DFT results

ωB97M-V/SMD//B3LYP-D4 run on aqueous cleavage of the Ge-S bond of Ge(OH)3-SGeH3 (a cluster model of sulfur-passivated germanium) by OH⁻, extra explicit waters: 3, etchant: 1 M, mechanism: associative (remark: this method missed its lab check; the change with temperature is unreliable) finished: Gibbs free energy of activation ΔG‡ at 80 °C for the greatest climb from the reactants or any previously reached minimum = 43.6 kJ/mol, log10 of the pseudo-first-order Eyring rate constant per bond in s⁻¹ at 80 °C and 1 mol/L etchant = 6.4
ωB97M-V/SMD//B3LYP-D4 run on Si(OH)2F–OSi(OH)3 + H3O⁺(aq) (Si–O acid hydrolysis, SiO2 cluster model), extra explicit waters: 3, etchant: 1 M, mechanism: associative (remark: this method missed its lab check; the change with temperature is unreliable; probably too high, as the hydronium must stay beside the bond) finished: Gibbs free energy of activation ΔG‡ at 80 °C for the greatest climb from the reactants or any previously reached minimum = 94.5 kJ/mol, log10 of the pseudo-first-order Eyring rate constant per bond in s⁻¹ at 80 °C and 1 mol/L etchant = -1.1, Gibbs free energy of activation ΔG‡ at 160 °C for the greatest climb from the reactants or any previously reached minimum = 114.4 kJ/mol, log10 of the pseudo-first-order Eyring rate constant per bond in s⁻¹ at 160 °C and 1 mol/L etchant = -0.8